First-principles data

Compound & System & Method & Mean P–Ga distance (defect P to 4 Ga neighbours) [Å] \\
\hline
hexagonal gallium nitride & P dopant on a N site complexed with a P dopant on a N site, defect charge 0, Cs point symmetry & PBEsol at r²SCAN's lattice & 2.200 \\